Calculated properties

Task: estimate the r2SCAN meta-GGA result for MgNi₂ (space group P6₃/mmc).
Answer: formation energy -0.2 eV per atom
In experiments on MgNi2 (MgNi2 type (C36), P63/mmc), the formation enthalpy is -55.3 kJ/mol, or -0.191 eV/atom (298 K).

Q: What does r2SCAN+rVV10 shifted to the HSE06 gap give for LiIn₅Cl₆ (space group C2/m)?
A: The refractive index at long wavelengths is 2.50, the electronic permittivity is 6.26, the refractive index at 589 nm is 3.19, the birefringence at long wavelengths is 0.447, the birefringence at 589 nm is 1.409 and the onset of direct absorption at 1 per μm is 1.98 eV.

Q: What does r2SCAN meta-GGA give for P3-type NaVS₂?
A: The mean spins with what they induce (V) is 2 μB.

Task: estimate the r2SCAN+U+rVV10 result for BaAgCuBr5 (space group C2/c).
Answer: electrons per atom (filled shells, Br 4p) 5.6 and band centre from the Fermi level (filled shells, Br 4p) -2.54 eV

Q: What does r2SCAN meta-GGA give for Sr3CaZn4 (space group P4/mmm)?
A: The theoretical band gap is 0.0 eV.

Task: estimate the r2SCAN meta-GGA result for Ba3YRu2O9 (space group P63/mmc).
Answer: largest spin moment within a sphere 1.36 μB and best other order less best altermagnet -94 meV per magnetic atom

Q: What does r2SCAN+U give for FeZr3F15 (space group R-3c)?
A: The gap slope with pressure is 4.7 meV/GPa, the theoretical gap slope with log volume is -0.47 eV, the log moment slope with log volume is 0.00 and the hydrostatic bulk modulus is 102 GPa.

Task: estimate the r2SCAN meta-GGA result for Ac₃WO₆Cl₃ (space group P6₃/m).
Answer: quadrupole coupling size (O) 2.60 MHz, highest NQR line (O) 0.706 MHz, field gradient Vzz (Cl) -2.88 ×10²¹ V/m², field gradient's asymmetry (Cl) 0.45, quadrupole coupling size (Cl) 5.68 MHz and highest NQR line (Cl) 2.93 MHz